DFT results

HfTiMnRh [P4mm] was studied in DFT-r2SCAN, where its lattice constant a equals 3.102 angstrom and its c-axis lattice parameter equals 6.249 angstrom.
Within r2SCAN+D3(BJ), HfZrTaS6 [P312] is found to have a lattice constant a of 6.134 angstrom and a c-axis lattice parameter of 5.874 angstrom.
Within PET-OMat-S (machine-learned potential), a neutral Te vacancy (next to 1 Cd, 1 Hg and 2 Zn) in CdHgZn2Te4 [Amm2] (32-atom cell, from the pure elements) is found to have an energy of formation of 1.58 eV.
Within DFT-r2SCAN, a neutral Cu antisite on the S site (CuS) in FeCu4S4 [I-42m] (36-atom cell, from the pure elements) is found to have an energy of formation of 3.04 eV.
V substituting for Ag (site 2 of 2) in Ag3AsS4 [Pmn21] (1 in 12) was studied in r2SCAN+rVV10 (remark: doubtful: it includes the strain energy of another functional's geometry), where its ΔE_sub equals -1.59 eV.
the (100) YTaAl surface [P4/nmm] (10.1 Å film) was studied in optB86b-vdW (remark: doubtful: it includes the strain energy of another functional's geometry), where its surface energy equals 1.78 J m-2.
Within DFT-r2SCAN, the (100) MgBiS2Br surface [C2/m] (18.9 Å film) is found to have a surface energy of 0.40 J m-2.
the (100) InAl4P2As3 surface [Imm2] (4.0 Å film) was studied in PBEsol+D3(BJ) (remark: doubtful: it includes the strain energy of another functional's geometry), where its surface energy equals 0.90 J m-2.